Compound	Symmetry	Functional	Computed E_gap [eV]
Ca₂Al(OH)₆Br·2H₂O	P1̄	HSE06	6.0
Ba₂Sr₆In	Pm	r2SCAN	0.0
CaZr₂S₄	Cmcm	HSE06	0.0
Fr2NpCl6	Fm-3m	HSE06	3.7
SrMg₂Zn₂Si₂	R3̄m	r2SCAN	0.0
Pb2CrF6	P-1	HSE06	3.8
AgPd₂AuO₄	P2/m	HSE06	0.6
Mg₄MnN₄	P1̄	HSE06	1.5
Cs₂RbPu₃F₁₂	R3̄m	r2SCAN+U	2.0
CuMg₅O₆	C2/m	HSE06	3.6
C₆H₄N₆O₈Pb₃	C2/c	HSE06	4.7
LaCu₃Pd₄O₁₂	Im3̄	HSE06	0.0